DFT results

1. VScO3 (R-3), (10-11)-oriented surface, 8.5 Å film: DFT (r2SCAN) conduction band minimum below the vacuum level 2.76 eV
2. YNaSSe (R3m), (11-20)-oriented surface, 6.0 Å film: vdW-DF3-opt2 conduction band minimum below the vacuum level 3.24 eV
3. SnCdTlKTe4 (I222), (010)-oriented surface, 12.6 Å film: optB88-vdW conduction band minimum below the vacuum level 4.26 eV
4. CdTlFBr2 (P2_1/m), two-dimensional crystal, 2 layers: r2SCAN+rVV10 conduction band minimum below the vacuum level 3.16 eV
5. Sr2MgS3 (P-3m1), (10-10) surface, 10.5 Å film: r2SCAN+D3(BJ) conduction band minimum below the vacuum level 2.62 eV
6. Ga2InAs2Sb (Imm2), (100)-oriented surface, 4.2 Å film: PBEsol+D3 conduction band minimum below the vacuum level 3.62 eV
7. GeO, aluminum replacing germanium (Al(Ge)) in a sheet, 25% Al: DFT-LDA (remark: doubtful) conduction band minimum below the vacuum level 3.75 eV
8. orthorhombic SiP2 (Pnma), sheet, 3 layers: rVV10 conduction band minimum below the vacuum level 4.36 eV